Formula, Space group, Case, Method, Remark, Substitution energy [eV]
Mg3CdO4, P4/mmm, "O-site F (site 2 of 3), -1% (001) epitaxial strain, dopant fraction 1/16", PBEsol, -, 1.08
Si3C, P-4m2, "B substituting for C, 1 in 8", PBE, -, -0.54
TiMoS4, P-6m2, "S-site Se (next to 3 Mo), 1 in every 16 substituted", TPSS, doubtful: it includes the strain energy of another functional's geometry, 0.19
NbWS4, P-6m2, "S-site Br (next to 3 W), 1 in every 16 substituted", optB88-vdW, doubtful: it includes the strain energy of another functional's geometry, 1.26
TaWSe4, P-6m2, "Se-site P (next to 3 W), 1 in every 16 substituted", PBE+D3(BJ), -, 1.21
InGaSb2, P3m1, "In-site Pb, 1 in every 9 substituted", LDA, doubtful, 0.73
Sn3GeSi2N8, Pm, "Sn-site Al (site 1 of 3), 1 in every 6 substituted", MACE-MPA-0 (machine-learned potential), -, -2.28
Ga3AlSb4, Pmm2, "Sb-site Sn (next to 2 Al and 2 Ga), 1 in every 16 substituted", SevenNet-l3i5 (machine-learned potential), -, 0.38
Mo4SeTe7, P3m1, "Mo-site In (site 4 of 4), 1 in every 12 substituted", rev-vdW-DF2, -, 3.04
zinc-blende GaAs, F-43m, "C substituting for As, 1 in 16", PBEsol, doubtful, 2.46
BC8 C, -, "substitutional B atom, 1 in every 32 substituted", PW91, doubtful: it includes the strain energy of another functional's geometry, 1.38
B2 PdIn, -, "In-site Ag, 1 in every 16 substituted", PBEsol, -, 0.30